Computed values

r²SCAN run on aluminium (space group Fm-3m), unsupported nanowire of diameter 0.59 nm with its axis along [111], made, 12-atom repeat unit (remark: partly reconstructed from the ideal cut) finished: mean relative bond-length change Δd/d_0 on relaxing the ideal bulk-truncated structure = 3.6 %, max. NW cross-sectional width (nucleus to nucleus) = 5.3 Å